Formula; Symmetry; Method; Density of states within about 0.2 eV of the Fermi level [states/eV per atom]; Mean Fermi velocity [10⁵ m/s]
AlCoTeSe; P3m1, #156; GGA-PBE; 0.634; 4.447
HfWCSn; R3m, #160; LDA; 0.501; 4.828